Simulation summary

SiO$_{2}$ (Pna2$_{1}$), +1.6% uniaxial strain along [001], other dimensions held / MACE-MPA-0 (machine-learned potential) / lowest q = 0 optical phonon frequency ν$_{opt}$ (minus sign if imaginary) 86.44 cm-1
Ru$_{2}$PtPd$_{2}$Ni$_{3}$ (Pmm2) / DFT (LDA) / DOS within ~0.2 eV of E$_{F}$ 1.582 states/eV per atom
AgCu$_{3}$OS (R3m) / DFT-PBE (remark: without LO-TO splitting) / highest optical phonon frequency at Γ 533 cm-1
HfZrBr$_{4}$Cl$_{4}$ (P2), +3% uniaxial strain along [100], other dimensions held / PBE+D3(BJ) / average nearest-neighbor distance 2.472 Å / distance from chlorine to the closest atom in its first coordination shell 2.316 Å / longest center-to-vertex distance in the Cl coordination polyhedron 2.642 Å
KAlF$_{4}$ (I$\bar{4}$m2), +1.5% shear strain between [100] and [001] / DFT-PBE (remark: without LO-TO splitting) / highest optical phonon frequency at Γ 760 cm-1
ZnHgS$_{2}$ (P3m1) / DFT (LDA) (remark: doubtful: the gap is so narrow that the bands may be inverted) / effective mass of electrons 0.05 mₑ
SnSiC2 (P3m1) / rSCAN / E$_{form}$ 0.37 eV per atom
Li$_{2}$ZnCdP$_{2}$ (P$\bar{4}$m2), +1% uniaxial strain along [100] / DFT-PBE (remark: without LO-TO splitting) / highest optical phonon frequency at Γ 364 cm-1
In2BSb3 (P-3m1) / DFT-PBEsol / bulk elastic modulus 49 GPa
TaSTe (P$\bar{6}$m2) / DFT (LDA) / DOS within ~0.2 eV of E$_{F}$ 1.081 states/eV per atom
Mg$_{2}$NiH$_{4}$ (Cmmm) / DFT-PBE / DOS within ~0.4 eV of E$_{F}$ 0.151 states/eV per atom
Ni$_{2}$Cu$_{3}$ (C2/m), -2% uniaxial strain along [100] / DFT (r2SCAN) / lattice constant a 8.123 Å / lattice parameter b 2.497 Å / c-axis length 6.114 Å / D$_{calc}$ 9.386 g/cm³ / average nearest-neighbor distance 2.438 Å / distance from nickel to the closest atom in its first coordination shell 2.442 Å
LiAlZr2O6 (#25) / PBE0@PBE / calculated lowest direct bandgap 5.052 eV
Hg$_{2}$Zn$_{2}$S$_{3}$Se (P3m1) / SevenNet-l3i5 (machine-learned potential) / bulk elastic modulus 52 GPa
w-BN, +1.5% uniaxial strain along [0001] / DFT (LDA) / calculated band-gap energy 4.90 eV; vs measured: unstrained BN (hexagonal, P63/mmc): band gap 5.8 eV (298 K)
MoNbN (P3m1) / PET-OMat-S (machine-learned potential) (remark: without LO-TO splitting) / highest optical phonon frequency at Γ 487 cm-1
Nb$_{2}$O$_{5}$ (Pmmn) / DFT-PBEsol / lattice constant a 3.817 Å / lattice parameter b 12.90 Å / c-axis length 3.943 Å / D$_{calc}$ 4.547 g/cm³ / average nearest-neighbor distance 1.862 Å / d$_{min}$(Nb–any atom) 1.791 Å; vs measured: Nb2O5 (phase not stated): density 4.55 g/cm³
ScGaO$_{3}$ (Pm$\bar{3}$m) / DFT-PBEsol / effective mass of electrons 0.66 mₑ
Pb$_{2}$HfTiO$_{6}$ (Pmm2) / DFT-PBEsol (remark: doubtful) / effective mass of electrons 1.04 mₑ
SrPr$_{2}$CoO$_{5}$ (I4/mcm) / PBE+U / E$_{form}$ -3.01 eV per atom
BiScO$_{3}$ (P3m1) / LAK / E$_{form}$ -2.39 eV per atom
PbSiPAs (R3m), at 2 GPa / r2SCAN+rVV10 / avg. Fermi velocity v$_{F}$ 10.63 10⁵ m/s
ScAlO$_{3}$ (C2/m), -1.6% biaxial strain in the (001) plane / MACE-MPA-0 (machine-learned potential) / strain-induced change in total energy 6.372 meV atom⁻¹ / average in-plane normal stress (+ tensile, − compressive) -5.598 GPa
CuO (P4/nmm) / SevenNet-0 (machine-learned potential) (remark: doubtful: it includes the strain energy of another functional's geometry) / E$_{form}$ -0.44 eV per atom; vs measured: CuO (tenorite, C2/c): formation enthalpy -156.1 kJ/mol, or -0.8089 eV/atom (298.15 K)
TiSiO$_{4}$ (Cmmm) / DFT-PBE / E$_{form}$ -2.78 eV per atom
In$_{2}$PAs (P$\bar{4}$m2), -0.8% biaxial strain in the (110) plane / DFT (LDA) / strain-induced change in total energy 0.908 meV atom⁻¹ / average in-plane normal stress (+ tensile, − compressive) -0.706 GPa
ZnHgSeTe (R3m) / Stillinger-Weber (force field) / elastic constant C$_{44}$ 20.04 GPa
ZrNbCN (P4/mmm) / DFT-PBE / DOS within ~0.2 eV of E$_{F}$ 0.369 states/eV per atom / avg. Fermi velocity v$_{F}$ 7.804 10⁵ m/s
Ta$_{2}$Ag (I4/mcm) / DFT-PBE / DOS within ~0.2 eV of E$_{F}$ 0.801 states/eV per atom
HfWO5 (Pm), +1.5% uniaxial strain along [100] / DFT-PBE / lattice constant a 3.973 Å / lattice parameter b 3.821 Å / c-axis length 6.615 Å / D$_{calc}$ 7.423 g/cm³ / average nearest-neighbor distance 1.903 Å / distance from hafnium to the closest atom in its first coordination shell 1.971 Å
PbIn$_{2}$O$_{4}$ (Ama2) / DFT (r2SCAN) / lattice constant a 8.833 Å / lattice parameter b 10.24 Å / c-axis length 5.729 Å / D$_{calc}$ 6.417 g/cm³ / average nearest-neighbor distance 2.080 Å / distance from indium to the closest atom in its first coordination shell 2.042 Å
SiPb (P63mc) / LDA (VWN) (remark: doubtful: it includes the strain energy of another functional's geometry) / relative total energy (I$\bar{4}$m2 phase taken as zero) -32.30 meV atom⁻¹